Computed values

Q: What does AM05 give for Li2TaNbO6 (space group R3) (remark: doubtful: it includes the strain energy of another functional's geometry)?
A: The energy of mixing from LiNbO3 and LiTaO3 in the R3c structure is 1.893 meV/atom.